{"formula": "β-Si3N4(0001) (OH: 6.0 nm⁻², NH: 6.0 nm⁻²)", "case": "etch step (*N)2(*NH)SiF + HF(g) → (*N)2SiF2···*NH2 (HF adding across the Si-N back bond (to *NH), with a neighbouring group of the surface as the proton's relay), 1.50 nm² cell", "xc": "transition-state theory on HSE06-D3(BJ)//r2SCAN+rVV10 with a CCSD(T) cluster correction", "remark": "r2SCAN+rVV10 missed its lab check on barriers; the surface is metastable, as it has a lower form", "log10(k/s⁻¹) for barrier crossing from the adsorbed state at 25 °C": -12.8, "log10(k/s⁻¹) for barrier crossing from the adsorbed state at 250 °C": -2.2, "log10(k/s⁻¹) for barrier crossing from the adsorbed state at 600 °C": 3.4}
{"formula": "baddeleyite-type hafnia", "case": "As replacing O, threefold O site, charge +1, As relaxed off the site, like an interstitial beside a vacancy, no free-carrier scattering, 1e20 defects/cm³, averaged over directions", "xc": "r2SCAN + T-matrix and Boltzmann transport", "remark": "this method missed its lab check on dopants that give free carriers; the defect's scattering is probably a little low; the host's anharmonic force constants fit less well than usual", "phononic thermal conductivity kph at 200 K [W/mK]": 12.9, "phononic thermal conductivity kph at 400 K [W/mK]": 7.40, "phononic thermal conductivity kph at 600 K [W/mK]": 5.37}